Calculated properties

| formula | space group | case | theory | remark | result |
|---|---|---|---|---|---|
| palladium silicide (Pd2Si) | P-62m | substitutional germanium impurity at the silicon site (Ge_Si), most favorable crystallographically distinct site, rich conditions limited only by the pure elements or spontaneous vacancies, no other intermetallics or compounds included | r2SCAN | not checked against measurements | solution energy of Ge under Pd-rich conditions, relative to bulk Ge -1.69 eV; solution energy of Ge under Si-rich conditions, relative to bulk Ge 0.38 eV |
| scandium trialuminide (Al3Sc) | Pm-3m | substitutional osmium impurity at the scandium site (Os_Sc) | PBEsol on r2SCAN geometries | not checked against measurements | Os impurity formation energy, referenced to bulk Os and bulk Sc 2.47 eV |
| pentatitanium trisilicide (Ti5Si3) | P63/mcm | He at a vacancy trap on the Ti sublattice, lowest inequivalent Ti site, He next to 8 Ti and 6 Si, vacancy formation included, He chemical potential from He gas, removed Ti from the pure element | r2SCAN | not checked against measurements | E_sol (no ZPE) 4.29 eV; dissolution energy including zero-point vibrational energy 4.38 eV |
| an extra Mo atom in amorphous GeS2 | - | charge +2, Fermi level at mid-gap, mean over cells' lowest sites | PBEsol on r2SCAN geometries | not checked against measurements; a learned potential made the glass; the guest binds to a flaw of the glass in some cells; charge or spin leaves the guest in some cells; an electronic state is unsure | E_sol (ref. bulk Mo) 1.52 eV; dissolution energy with respect to a free Mo atom -5.60 eV |
| Al3 Ru2 | I4/mmm | substitutional silver impurity at the aluminum site (Ag_Al), most favorable crystallographically distinct site, rich conditions limited only by the pure elements or spontaneous vacancies, no other intermetallics or compounds included | r2SCAN | not checked against measurements | solution energy of Ag under Ru-rich conditions, relative to bulk Ag 1.55 eV; solution energy of Ag under Al-rich conditions, relative to bulk Ag 2.83 eV |
| gold (Au) | Fm-3m | substitutional silicon atom (Si_Au) | PBEsol on r2SCAN geometries | not checked against measurements | dissolution energy of Si, referenced to bulk Si 0.28 eV |
| NiSi2 | Fm-3m | Cd on Ni's site | RPBE on r2SCAN geometries | not checked against measurements | Cd impurity formation energy, referenced to bulk Cd and bulk Ni 4.62 eV |
| Ta4N5 | I4/m | Ni on N's site, the lowest of the inequivalent sites, rich limits set by the pure elements or spontaneous vacancies, ignoring other compounds | PBEsol on r2SCAN geometries | not checked against measurements | solution energy of Ni under Ta-rich conditions, relative to bulk Ni 0.84 eV; solution energy of Ni under N-rich conditions, relative to bulk Ni 3.11 eV |
| interstitial Rh in amorphous CaMgSi2O6 | - | for q = 0, averaged over cells with only the lowest-energy site of each counted | HSE06 on r2SCAN geometries | not checked against measurements; a learned potential made the glass | dissolution energy with respect to a free Rh atom -1.76 eV |
| interstitial Mg in amorphous Ru50Zr50 | - | atom relaxed after insertion at the largest voids, unweighted mean over sites | RPBE on r2SCAN geometries | not checked against measurements; a learned potential made the glass | E_sol (ref. bulk Mg) 0.43 eV |
| a-Hf2Si2O5N2 | - | one H2 molecule, lowest-energy site in one cell, centered 2.54 Å from the nearest atom of the pristine glass, shortest contact H–N 2.41 Å | PBE0-D3(BJ) on r2SCAN+rVV10 geometries | not checked against measurements; a learned potential made the glass | ΔE_sol (free gas → dissolved state, negative if exothermic) -0.14 eV |
| Ti2AlN | P63/mmc | K on Ti's site | optB86b-vdW on r2SCAN geometries | not checked against measurements | K impurity formation energy, referenced to bulk K and bulk Ti 5.73 eV |
| an extra Mo atom in hydrogenated amorphous silicon carbonitride (SiCN:H) with 21% H | - | charge +2, Fermi level at mid-gap, mean over cells' lowest sites | DD-PBE0 on r2SCAN geometries | not checked against measurements; the glass is a bond-switching model; the guest binds to a flaw of the glass in some cells; the glass settled further in some cells | dissolution energy with respect to a free Mo atom -2.26 eV |
| WN | Pm-3m | interstitial Os | optB86b-vdW on r2SCAN geometries | not checked against measurements; a lower, disordered structure isn't counted; a lower resting form isn't counted; it pushes an atom of W off its site | dissolution energy of Os, referenced to bulk Os 2.19 eV |
| interstitial Co in amorphous TeO2 | - | q = +3, midgap Fermi level, mean over the most stable site in each supercell | r2SCAN+rVV10 on r2SCAN geometries | not checked against measurements; a learned potential made the glass | E_sol (ref. bulk Co) 0.53 eV; dissolution energy with respect to a free Co atom -4.37 eV |
| ditantalum nitride (Ta2N) | P-31m | substitutional gallium impurity at the nitrogen site (Ga_N), most stable of the symmetry-inequivalent sites | PBEsol on r2SCAN geometries | not checked against measurements | Ga impurity formation energy, referenced to bulk Ga and N2 6.67 eV |
| titanium silicon carbide (Ti3SiC2) | P63/mmc | magnesium at an interstitial site (Mg_i) | optB86b-vdW on r2SCAN geometries | not checked against measurements; a lower, disordered structure isn't counted; it pushes an atom of Si off its site | dissolution energy of Mg, referenced to bulk Mg 2.67 eV |
| Ag | Fm-3m | Cl trapped at a vacancy, Cl next to 12 Ag, including the vacancy's formation, Cl taken from HCl with release of H2 | RPBE on rescaled r2SCAN geometries | not checked against measurements | E_sol (no ZPE) 1.27 eV; heat of solution with the ZPE correction calculated in r2SCAN 1.25 eV |
| molybdenum phosphide (MoP) | P-6m2 | substitutional iridium impurity at the molybdenum site (Ir_Mo) | PBEsol on r2SCAN geometries | not checked against measurements | Ir impurity formation energy, referenced to bulk Ir and bulk Mo 1.79 eV |
| Al1 Sc1 | Pm-3m | Ar at a vacancy trap on the Al sublattice, Ar adjacent to 8 Sc and 1 Al, E_f(vacancy) included, reference states: Ar gas for the solute, pure Al for the removed atom | PBEsol on rescaled r2SCAN geometries | not checked against measurements | E_sol (no ZPE) 5.28 eV; heat of solution with the ZPE correction calculated in r2SCAN 5.31 eV |
| Mo2C | Pbcn | Fe on C's site | RPBE on r2SCAN geometries | not checked against measurements | solution energy of Fe relative to bulk Fe and diamond 3.94 eV |
| an extra Ag atom in amorphous HfO2 | - | charge +2, Fermi level at mid-gap, mean over cells' lowest sites | r2SCAN+rVV10 on r2SCAN geometries | not checked against measurements; a learned potential made the glass; charge or spin leaves the guest in some cells; the glass settled further in some cells | E_sol (ref. bulk Ag) 3.09 eV; dissolution energy with respect to a free Ag atom -0.08 eV |
| ditungsten carbide (W2C) | P-31m | substitutional lanthanum impurity at the tungsten site (La_W) | PBEsol on r2SCAN geometries | not checked against measurements | La impurity formation energy, referenced to bulk La and bulk W 3.17 eV |
| a-GeSe | - | one Ar atom, lowest-energy site in one cell, centered 2.74 Å from the nearest atom of the pristine glass, shortest contact Ar–Se 3.34 Å | rev-vdW-DF2 on r2SCAN+rVV10 geometries | not checked against measurements; a learned potential made the glass | ΔE_sol (free gas → dissolved state, negative if exothermic) 0.21 eV |
| IrO2 | P42/mnm | B trapped at a vacancy of Ir, B next to 3 O, including the vacancy's formation, B taken from B2H6 with release of H2, removed Ir referred to the pure element | PBEsol on rescaled r2SCAN geometries | not checked against measurements | E_sol (no ZPE) -1.44 eV; heat of solution with the ZPE correction calculated in r2SCAN -1.72 eV |
| extra Rh atom in amorphous SiOₓ with x = 1.5 | - | q = +2, midgap Fermi level, mean over the most stable site in each supercell | PBEsol on r2SCAN geometries | not checked against measurements; the glass is a bond-switching model; the glass settled further in some cells; charge or spin leaves the guest in some cells | E_sol (ref. bulk Rh) 3.77 eV; dissolution energy with respect to a free Rh atom -2.90 eV |
| tantalum hemicarbide (Ta2C) | P-3m1 | substitutional iron impurity at the carbon site (Fe_C) | PBEsol on r2SCAN geometries | not checked against measurements | solution energy of Fe relative to bulk Fe and diamond 6.34 eV |
| interstitial Ag in amorphous Si3N4 | - | q = +2, midgap Fermi level, mean over the most stable site in each supercell | r2SCAN+rVV10 on r2SCAN geometries | not checked against measurements; a learned potential made the glass; charge or spin leaves the guest in some cells; the guest binds to a flaw of the glass in some cells | E_sol (ref. bulk Ag) 3.52 eV; dissolution energy with respect to a free Ag atom 0.34 eV |
| N3 Nb4 | I4/mmm | substitutional zinc impurity at the nitrogen site (Zn_N), most favorable crystallographically distinct site, rich conditions limited only by the pure elements or spontaneous vacancies, no other intermetallics or compounds included | PBEsol on r2SCAN geometries | not checked against measurements | solution energy of Zn under Nb-rich conditions, relative to bulk Zn 3.82 eV; solution energy of Zn under N-rich conditions, relative to bulk Zn 6.53 eV |
| trimolybdenum silicide (Mo3Si) | Pm-3n | ruthenium at an interstitial site (Ru_i) | PBEsol on r2SCAN geometries | not checked against measurements | dissolution energy of Ru, referenced to bulk Ru 6.01 eV |
| OsAl | Pm-3m | La on Al's site, rich limits set by the pure elements or spontaneous vacancies, ignoring other compounds | PBEsol on r2SCAN geometries | not checked against measurements | solution energy of La under Os-rich conditions, relative to bulk La 2.85 eV; solution energy of La under Al-rich conditions, relative to bulk La 3.56 eV |
| zirconium carbide (ZrC) | Fm-3m | substitutional nickel impurity at the zirconium site (Ni_Zr), element-rich limits at μ_i = μ_i(pure element) or where a vacancy formation energy reaches zero, other compounds neglected | optB86b-vdW on r2SCAN geometries | not checked against measurements | solution energy of Ni under Zr-rich conditions, relative to bulk Ni 5.19 eV; solution energy of Ni under C-rich conditions, relative to bulk Ni 4.01 eV |